{"compound": "substitutional Pd at the Mo site 0.1 Å below the Mo/Si-terminated (110) surface of tetragonal MoSi2", "method": "rev-vdW-DF2", "h_Pd above the clean-surface top atomic plane [Å]": -0.27, "Pd displacement from the ideal lattice site [Å]": 0.17, "shortest Pd–Si distance [Å]": 2.46, "Pd Bader charge [e]": -0.78, "Δr_max (host atoms) [Å]": 0.11}